{"formula": "chalcopyrite CuGaSe2", "sg": "I-42d", "case": "(110) surface, 4.0 Å film", "xc": "PBEsol", "ionization potential [eV]": 5.61}
{"formula": "WMoO6", "sg": "Pmn21", "case": "sheet, 1 layer", "xc": "LDA", "remark": "doubtful", "ionization potential [eV]": 8.45}